First-principles data

germanium dangling bond with two Ge neighbors and one O neighbor, near the interface between Ge(001) and GeO2, 0.9 Å into the Ge from interface 1, total charge +1, reaction: Ge-H + H in a bond of the channel → bare Ge + H2 | HSE06 (remark: one path at one site in one model; more than one step, with one saddle converged; not checked against measurements) | ΔETS relative to a lone neutral dangling bond, H2 gas and a hole at Ev of Ge: 1.47 eV
a Ge dangling bond (backed by three Ge) near the interface of HfO2 on Ge(001), 0.7 Å into the Ge from interface 2, the lower (001) face of Ge against HfO2, total charge +1, reaction: Ge-H + H on an anion → bare Ge + H2 | HISS (remark: one path at one site in one model; the H2 is bound to the site; a doubtful saddle; no saddle lies above both ends; not checked against measurements) | ΔETS relative to a lone neutral dangling bond, H2 gas and a hole at Ev of Ge: 0.06 eV